Calculated properties

We ran r2SCAN meta-GGA on ordered Be-for-Ga substitution (1 per 8 Ga sites) in AsGa (space group F-43m, No. 216) (Ga7BeAs8 (F-43m), uncharged cell, pure shear stress on (111) along [11-2], other stresses zero) and found that its distance between the Be-As neighbours that the load stretches most (at 38.5% shear strain) is 2.454 Å, its distance between the Be-As neighbours that the load stretches most (at 42% shear strain) is 2.484 Å and its distance between the Be-As neighbours that the load stretches most (at 45.5% shear strain) is 2.513 Å.